Calculated properties

Within HISS, tetragonal AuNiTe (P4/nmm) (remark: without LO-TO splitting) is found to have a highest Γ-point phonon frequency of 187 cm^-1.